Calculated properties

According to LDA, trigonal Zn2TlCsP2 (P-3m1, No. 164) has an elastic constant C44 of 20.69 GPa, a Poisson's ratio (Hill average) of 0.258, a longitudinal speed of sound in a polycrystal of 3.763 km/s, a transverse speed of sound in a polycrystal of 2.150 km/s and an elastic Debye temperature of 247.0 K.

At the SevenNet-l3i5 (machine-learned potential) level, tetragonal MgB2O4 (I4/m, No. 87) shows an elastic constant C44 of 21.26 GPa, a Poisson's ratio (Hill average) of 0.120, a longitudinal speed of sound in a polycrystal of 6.569 km/s, a transverse speed of sound in a polycrystal of 4.315 km/s and an elastic Debye temperature of 652.4 K.